Computed values

Calculations on the reaction Zn(CH3)2(g) → ZnCH3* + CH3* (dissociative adsorption; ZnCH3 goes to the P atom and CH3 to the Ga atom) at the two atoms of one dimer (bare Ga and bare P) on pristine mixed-dimer-terminated GaP(001)-2×4 (2.36 nm² cell) with r²SCAN+rVV10 yield a zero-point vibrational contribution to ΔE$_{ads}$ in the pre-reaction state of 0.02 eV and a change in zero-point energy from the separated reactants to the product of 0.05 eV.
Calculations on gaseous MoF2(OH) (name: difluoro(hydroxo)molybdenum) with ωB97M-V without VV10//ωB97X-D3(BJ) (remark: not checked against measurements) yield a mean electronic polarisability at zero frequency of 6.25 Å^3.
Calculations on the reaction IrHCl(g) + e⁻ → IrH⁺(g) + Cl⁻(g) + e⁻ with CCSD(T)//ωB97X-D3(BJ) (remark: not checked against measurements) yield a thermochemical threshold at 0 K of 8.54 eV.
Calculations on an H atom (neighbours Ga at 1.58 Å (which has 3 O), Zn at 2.05 Å (4 O); nearest O at 2.40 and 2.62 Å) at an O vacancy holding one H (charge +1; as H on metal; the missing O was bonded to 1 In, 2 Ga and 1 Zn; nearest metals Ga at 1.8 Å, Zn at 2.0 Å, Ga at 2.3 Å, In at 2.6 Å and In at 3.3 Å) in non-crystalline In–Ga–Zn oxide with [In]:[Ga]:[Zn] = 2:1:3 with LAK on r²SCAN geometries (remark: such values missed their lab check, which had only other elements; a learned potential made the glass) yield a ²H C_Q of 0.068 MHz and a quadrupole asymmetry parameter η of 0.21.
With RPBE//rev-vdW-DF2, we obtain for the reaction (MeCp)* → cyclo[C(CH2)CHCHCHCH]* + H* on Rh(111) (remark: not checked against measurements) a reaction energy relative to isolated adsorbed species, without coadsorbate interactions of -0.21 eV.
Calculations on the etch reaction CuCl2(s) + 2 CO(g) → CuCl2(CO)2(g) of bulk CuCl2 (C2/m) with RPBE//r²SCAN+rVV10 (remark: only r2SCAN+rVV10 has a lab check's verdict) yield a ΔE$_{overall}$ per atom removed of -0.07 eV.
Calculations on yttrium and titanium co-doped monoclinic Hf$_{0.5}$Zr$_{0.5}$O$_2$ (P21/c) on 12.5% and 6.25% of cation sites respectively, with 3.12% of O sites vacant for charge compensation (stress-free, one quasi-random Hf13Zr13Y4Ti2O62 cell) with HSE06 (remark: not checked against measurements) yield a mean optical dielectric constant of 4.29.
Calculations on a pair of neutral Li and As atoms in vacuum (lowest electronic state found, head-on collision, by centre-of-mass energy) with scalar-relativistic Hartree-Fock (remark: not checked against measurements) yield a distance of closest approach r$_0$ at E = 1 eV of 1.831 angstrom, a distance of closest approach r$_0$ at E = 3 eV of 1.612 angstrom, a distance of closest approach r$_0$ at E = 10 eV of 1.269 angstrom, a distance of closest approach r$_0$ at E = 30 eV of 0.933 angstrom, a distance of closest approach r$_0$ at E = 100 eV of 0.664 angstrom and a distance of closest approach r$_0$ at E = 300 eV of 0.4602 angstrom.